DFT results

Calculations on ZnBe3Te4 (C2) with DFT-r2SCAN yield a density of 5.21 g/cm³, an energy above competing phases of 8 meV/atom and a cohesive energy of 3.23 eV/atom.

With DFT-HSE06, we obtain for tetragonal TiSn₂O₆ (P4₂/mnm, No. 136) a computed band gap of 3.58 eV.